Within HSE06 hybrid DFT, C on O's site near the interface of amorphous SiO2 on amorphous InGaZnO4 (model 2) (4.0 Å into the amorphous InGaZnO4 from interface 1) (remark: one site in one model; shallow levels aren't counted; includes a wider rearrangement of the stack) is found to have a charge state stable throughout the band gap of amorphous InGaZnO4 of 4 e.